Computed values

At the RPBE ΔSCF on r²SCAN+rVV10 geometries level, a surface Mo atom (bonded to 10 Mo, and to F of the adsorbate; level with the adsorbate-free surface's top heavy atom; one of 7 alike) beside reacted SF6 (split into S (on Mo) and 6 × F (on Mo)) on bare Mo(110) (coverage 0.89 per nm²) (remark: its lab check passed, but had no case like this; other products may be lower) shows a core-level Mo 3d5/2 binding energy (from the Fermi level, calibrated to one measured line) of 227.85 eV and a core-level Mo 3d5/2 binding-energy shift (relative to the substrate's own line) of -0.05 eV.

According to harmonic transition-state theory on r²SCAN+rVV10//rev-vdW-DF2, the NH2(a) + O(a) → NH(a) + OH(a) reaction on the Si-terminated (10-11) slab of hexagonal MoSi2 (remark: the same calculation in rev-vdW-DF2 missed its lab check on barriers) has a log10 of the forward rate constant in s⁻¹ (200 °C, per site at unit coverages) of 1.1, a log10 of the forward rate constant in s⁻¹ (300 °C, per site at unit coverages) of 3.3, a log10 of the forward rate constant in s⁻¹ (400 °C, per site at unit coverages) of 4.9 and a log10 of the backward rate constant in s⁻¹ (300 °C, per site at unit coverages) of 7.4.

At the transition-state theory on r²SCAN+rVV10 level, Mo(CO)6 adsorbed on a full inhibitor layer of methanethiol (bound by MeSH → CH3S* + ½ H2; 8.1 per nm²) on bare W(110) (1.48 nm² cell) (remark: not checked against measurements; with estimated vibrations) shows a log10 of the rate constant of molecular desorption in s⁻¹ (150 °C) of 12.5.

At the ωB97X-D3(BJ) level, gaseous MoO(Me-amd) (name: (N,N'-dimethylacetamidinato)oxomolybdenum) shows a Mo-O distance of 1.682 Å, a Mo-N distance (center to ligand) of 2.132 Å, a N-Mo-N angle of 62 degrees and a N-Mo-O angle of 134 degrees.

According to ωB97M-V//ωB97X-D3(BJ), gaseous Ti(SiCl3)Cl3 (name: trichloro(trichlorosilyl)titanium) has a Ti 3d share of the orbital emptied by vertical ionization of 36 %, a Cl 3p share of the orbital emptied by vertical ionization of 36 %, a Si 3p share of the orbital emptied by vertical ionization of 13 %, a Si 3s share of the orbital emptied by vertical ionization of 6 %, a Ti 4s share of the orbital emptied by vertical ionization of 5 % and a share of the orbital emptied by vertical ionization that lies outside the free atoms' occupied shells of 5 %.

At the ωB97M-V/C-PCM//B3LYP-D4 level, the Si(GeH3)2(OH)-H + HO2⁻ reaction (Si-H oxidation in water, cluster model of SiGe) (stepwise oxidation mechanism, 3 additional explicit waters, etchant concentration 1 mol/L) (remark: this method missed its lab check; probably too high, as this functional overestimates saddles with a long O-O bond) shows a Gibbs energy barrier at 25 °C (largest rise from the reactants or any minimum reached first) of 70.0 kJ/mol and a log10 of the Eyring rate per bond in s⁻¹ (25 °C, 1 mol/L of etchant) of 0.5.

According to RPBE, a Nb_{Ag} center in Ag (Fm-3m) (remark: it's magnetic in only some functionals) has a local magnetic moment of the Nb defect atom along the cell's of 1.47 μB.

According to r²SCAN+rVV10, I41/amd TiO2 (anatase) as a freestanding (112) slab 6 cation layers thick (1 NH3 adsorbed on each surface per 29 Å² cell) (remark: not checked against measurements; sensitive to the arrangement of H; the k-mesh can miss a band edge) has an electron affinity (from the bulk band edge, mean of both faces) of 3.73 eV.

At the transition-state theory on r²SCAN+rVV10 level, the reaction Ru(tmm)(CO)3 → Ru(tmm)(CO)2* + CO (Ru(tmm)(CO)3 = tricarbonyl(trimethylenemethane)ruthenium) at a full inhibitor layer of acetic acid (bound by AcOH + OH* → C2H3O2* + H2O; 3.9 per nm²), less one molecule per cell, on amorphous Ta2O5 with 4.7 OH per nm² (1.27 nm² cell, gas at 10 Pa) (remark: not checked against measurements; from a constrained structure, not a true saddle; one patch of a glass that a learned potential made; the slab has a lower form; with estimated vibrations) shows a log10 of the prefactor of the reaction from the adsorbed state in s⁻¹ (250 °C) of 12.8 and a log10 of the rate constant of the reaction from the adsorbed state in s⁻¹ (250 °C) of -6.8.

According to DD-RSH-CAM, K on C's site in 4H-SiC (P63mc) (on the 2b site with 4 Si neighbours at a mean 1.88 Å) (remark: a lower state may be missing; a charge may not be stable) has a transition level above valence band (+4/+3) of 1.11 eV, a transition level below conduction band (+4/+3) of 2.23 eV, a transition level above valence band (+3/+2) of 1.28 eV and a transition level below conduction band (+3/+2) of 2.06 eV.

According to a mean-field microkinetic model on r²SCAN+rVV10//rev-vdW-DF2 (worse than guessing on published processes), thermal ALD of Ru on Ru(0001) from Ru(cymene)(chd), then O3, then H2 (doses: 10 Pa for 2 s then 100 Pa for 10 s then 100 Pa for 10 s, with 5 s purges, chd: 1,3-cyclohexadiene, cymene: p-cymene) (remark: this model missed its lab check; the model has no sink for the precursor's carbon, so any that stays limits growth) has a lowest temperature of the ALD window (scanned from 50 to 400 °C) of 200 °C.

According to HSE06-D3(BJ)//r²SCAN+rVV10, the reaction O-H* + InCp → O-In* + CpH (first ligand exchange) on hydroxylated bixbyite In2O3(111), with 3.4 bridging OH per nm² (1.78 nm² cell) (remark: not checked against measurements) has a reaction energy (from the separated reactants to the separated products) of -0.15 eV, a reaction energy (from the separated reactants to the adsorbed products, before desorption) of -0.83 eV and a desorption energy of the gaseous product of 0.68 eV.

According to ωB97M-V//ωB97X-D3(BJ), the product complex of the gas-phase reaction Si(CH3)3(OCH3) + Si(OH)3(Si(OH)3) → Si(CH3)3(Si(OH)3) + Si(OH)3(OCH3) (singlet; second reactant: a molecular model of an oxygen vacancy, which is an Si-Si bond; surface modeled: silica) (remark: not checked against measurements) has an enthalpy at 298 K relative to the separated reactants of -65.6 kJ/mol.

According to ωB97M-V//ωB97X-D3(BJ), the gas-phase dissociation SiEtF⁺ → SiEt + F⁺ (remark: not checked against measurements) has a dissociation energy at 0 K of 15.28 eV.

According to r²SCAN+rVV10, Lu-substituted wurtzite AlN (16.7% cation-site substitution) (Al40Lu8N48 SQS (one configuration), (0001) film strained biaxially by -1%, homogeneous +P to -P or reverse switching through the layered hexagonal structure) (remark: not checked against measurements) has a switching barrier of 456.0 meV per formula unit, an energy of the reversed state relative to the start, with the dopants left in place of 3.6 meV per formula unit and a spontaneous polarization (half the charge switched along c) of 127.3 μC/cm².

According to scalar-relativistic ωB97M-V, the isolated neutral Ar–V diatomic system (ΔE = E_pair − ΣE_atom, lowest electronic state identified) (remark: not checked against measurements) has an interaction energy (0.2 Å apart) of 7988.8 eV, an interaction energy (0.25 Å apart) of 5097.8 eV, an interaction energy (0.3 Å apart) of 3350.1 eV, an interaction energy (0.35 Å apart) of 2291.6 eV, an interaction energy (0.4 Å apart) of 1617.3 eV and an interaction energy (0.45 Å apart) of 1170.3 eV.

At the ωB97X-D3(BJ) level, an intermediate of the gas-phase ligand exchange Rh(CH2CHCHCH2)Cp + AlH3 → RhH(CH2CHCHCH2) + AlH2Cp (singlet, with both the old and the new bonds) shows an entropy at 298 K and 1 bar relative to the separated reactants of -155.4 J/(mol K), a Rh-Al distance (additional bond between the two reactants) of 2.38 Å, a Rh-Al Mayer bond order (additional bond between the two reactants) of 0.53, a Rh-H distance (additional bond between the two reactants) of 1.73 Å, a Rh-H Mayer bond order (additional bond between the two reactants) of 0.40 and a total Hirshfeld charge on the first reactant's atoms of 0.03 e.

According to rev-vdW-DF2, the bond-breaking step that turns adsorbed SiCl3N(CH3)2 into adsorbed SiCl2N(CH3)2 plus chlorine adatom on Ni/Si-terminated NiSi(111) (remark: the saddle is mainly another motion than the bond's breaking) has a Si-Cl distance in the transition state (breaking bond) of 2.10 Å, a magnitude of the transition state's imaginary frequency (rigid slab) of 68 cm-1, a net Bader charge on the adsorbate in the transition state of -0.38 e and a zero-point correction to the forward barrier of -0.02 eV.

At the LAK on r²SCAN geometries level, a Ga atom (bonded to 5 O at 1.82 to 2.10 Å) in amorphous oxide of In and Ga in the atomic ratio 3:1 (quenched, defect-free, sample ID 4) (remark: such values missed their lab check; a learned potential made the glass) shows a quadrupole coupling C_Q of ⁷¹Ga of 16.1 MHz.

At the r²SCAN+rVV10 level, a polar o-phase (Pca21) ZrO2 (011) film with 8 layers of metal ions and vacuum on both sides (polar axis c, with 1 × (O²⁻ added on the positive face and O²⁻ taken off on the negative face) per 38 Å² cell) (remark: not checked against measurements; it may have no barrier to the lower form; only metastable) shows an effective coordination number in cation layer 1 (counted from the polarization's positive face) of 4.3, an effective coordination number in cation layer 2 (counted from the polarization's positive face) of 6.1, an effective coordination number in cation layer 3 (counted from the polarization's positive face) of 7.1, an effective coordination number in cation layer 4 (counted from the polarization's positive face) of 7.0, an effective coordination number in cation layer 5 (counted from the polarization's positive face) of 6.9 and an effective coordination number in cation layer 6 (counted from the polarization's positive face) of 6.3.

According to r²SCAN+rVV10, a shorted BaTiO3 FeCAP (P4mm phase, (001) orientation) with SrO-terminated SrIrO3(001) on both sides (17-cation-layer film, TiO2 termination, SrIrO3 (cubic perovskite) strained to the film lattice, abrupt monodomain model) (remark: this method missed its lab check; includes any change in the interface's bonding) has a change in the electron barrier on polarization switching (pointing away from the electrode minus toward it) of 0.63 eV, a change in the electron barrier on polarization switching (pointing away from the electrode minus toward it, scaled to a thick film) of 0.87 eV and an effective screening length of 0.112 Å.

According to r²SCAN on HSE06 geometries, C on Si's site next to Zn on Si's site in diamond cubic Si (Fd-3m) (charge -1, spin 1/2, about Cs symmetry, nucleus: Si with 3 Si at 2.33 to 2.37 Å and 1 Zn at 2.51 Å, with the most spin, mean of 2 alike) has a net spin on the atom (in its Voronoi cell) of 0.184 electrons.

According to r2SCAN meta-GGA, polar orthorhombic Hf0.5Zr0.5O2 (space group Pca2_1) with 6.25% of the cations replaced by La and 6.25% by Ta (no applied stress, random alloy modelled by one Hf14Zr14La2Ta2O64 SQS, single-domain, axis convention: 1 the longest axis, 3 parallel to P on the fluorite-referenced branch) (remark: not checked against measurements) has a piezoelectric constant e33 of -1.57 C/m², a piezoelectric constant e31 of -2.26 C/m², a piezoelectric constant e32 of -1.68 C/m², a piezoelectric constant e15 of -0.35 C/m² and a piezoelectric constant e24 of 0.69 C/m².

At the B2GP-PLYP-D3(BJ)//ωB97X-D3(BJ) level, the gas-phase dissociative electron attachment e⁻ + RuH(CO)2 → RuH(CO)⁻ + CO (remark: not checked against measurements; a ground state's spin is unsure; spin-contaminated) shows a thermochemical threshold energy at 0 K of 0.67 eV.

According to ωB97M-V//ωB97X-D3(BJ), the gas-phase ion-pair formation e⁻ + TiF2(NMe2) → TiF2⁺ + NMe2⁻ + e⁻ (remark: not checked against measurements) has a thermochemical threshold energy at 0 K of 10.97 eV.

At the scalar-relativistic r²SCAN level, the isolated neutral Co–Ni diatomic system (ΔE = E_pair − ΣE_atom, lowest electronic state identified) (remark: not checked against measurements; r2SCAN's free Co atom has a configuration that isn't the lowest in CCSD(T)) shows an interaction energy (0.8 Å apart) of 196.9 eV, an interaction energy (0.9 Å apart) of 117.9 eV, an interaction energy (1 Å apart) of 69.54 eV, an interaction energy (1.1 Å apart) of 40.29 eV, an interaction energy (1.2 Å apart) of 23.32 eV and an interaction energy (1.3 Å apart) of 13.29 eV.

At the a collision-limit estimate on CCSD(T)//PBE0-D3(BJ) level, the gas-phase reaction TaCl3(NMe2)2 → TaCl3(NMe2) + NMe2 (remark: not checked against measurements) shows a log10 of an upper bound on the high-pressure rate constant in s⁻¹ (200 °C) of -13.9, a log10 of an upper bound on the high-pressure rate constant in s⁻¹ (300 °C) of -8.0 and a log10 of an upper bound on the high-pressure rate constant in s⁻¹ (400 °C) of -3.9.

According to DD-PBE0 on HSE06 geometries, a Mo_{i} center in m-HfO2 (charge -3, spin 1/2, about C1 symmetry, nucleus: Hf with 7 O at 2.06 to 2.34 Å and 1 Mo at 2.73 Å, 2.73 Å from the atom with the most spin) (remark: hardly checked against measurements for such a metal; this charge is never the stable one; the orbital term is left out, and may be large; the isotropic part lacks core polarization) has an isotropic ¹⁷⁷Hf hyperfine coupling a of 35.7 MHz and an axial ¹⁷⁷Hf hyperfine coupling b (A∥ = a + 2b) of 2.88 MHz.

According to r²SCAN-D4/SMD//B3LYP-D4 with no outer waters, the aqueous conversion of [MoCl3(OH)2(H2O)]⁻ (octahedral, triplet) to [MoOCl3(H2O)]⁻ (square pyramidal, singlet) (mass-balanced with liquid-phase water) (remark: not checked against measurements) has a standard Gibbs energy change at 25 °C of 42.2 kJ/mol.

At the DD-PBE0 on HSE06 geometries level, interstitial O next to interstitial O in alpha-quartz SiO2 (P3221) (charge -1, spin 1/2, about C1 symmetry, nucleus: O with 1 O at 1.31 Å and 1 Si at 2.03 Å, part of the defect and with the most spin) (remark: the sign means little, as η is near 1) shows a quadrupole coupling eQVzz/h of ¹⁷O of 14.2 MHz.

According to ωB97M-V/SMD//B3LYP-D4, the aqueous cleavage of the Si-H bond of Si(OH)3-H by F⁻ (3 further explicit waters, etchant at 1 mol/L, associative path) (remark: this method missed its lab check) has an electronic energy of the product complex relative to the separated reactants of -99.5 kJ/mol.

At the rev-vdW-DF2 level, Ni in place of one Co atom 1.9 Å below the Co/Si-terminated CoSi2(110) surface (remark: this method missed its lab check on pure metals) shows a substitution energy (Ni taken from ferromagnetic solid Ni, Co returned to ferromagnetic solid Co) of 0.00 eV and a segregation energy (from the like site 3.8 Å deep, negative if this site is favored) of -0.05 eV.